{"formula": "reaction Ir(C2H4)2(Cp)* → Ir(C2H4)(Cp)* + C2H4* on Ir(211) precovered with 1.6 (Cp) per nm²", "case": "A = 1.82 nm²", "xc": "rev-vdW-DF2", "d_TS(Ir-C), breaking bond [Å]": 2.43, "imaginary frequency of the transition state (magnitude, rigid slab) [cm⁻¹]": 549, "Q_ads^TS (Bader, net) [e]": -0.43, "E_ZPE(TS) − E_ZPE(IS) [eV]": -0.08}